crystal  system  method  remark  additional s electron count in the atom's sphere compared with its defect-free value
a-InGaZnO4  Ga atom (with a share of the trapped electrons; neighbours O at 1.89, 1.89 and 1.91 Å; nearest metal Zn at 2.40 Å; 2.42 Å from the defect) at an O vacancy holding one H (charge -1; as H on metal; the missing O was bonded to 2 Ga and 2 Zn; nearest metals Zn at 2.0 Å, Ga at 2.0 Å, Zn at 2.0 Å, Ga at 2.4 Å and Zn at 3.3 Å)  DFT-r2SCAN  a learned potential made the glass; metals trap two of the electrons, and in HSE06 such forms are almost never as stable as charge +1  0.09